Calculated properties

Compound	Symmetry	System	Theory	Volume [Å³/atom]
TiWSr2O6	C2/m, No. 12	-2.4% [100] uniaxial strain	r2SCAN meta-GGA	12.3